First-principles data

According to GLLB-SC, Ga₂TeS₂ (I4₁md) has a computed band gap in GLLB-SC of 3.58 eV. At the GLLB-SC level, tetradymite-type Bi2Te2Se (R-3m) shows a computed band gap in GLLB-SC of 0.74 eV. Measurements on it find a band gap of 0.3 eV (n-type).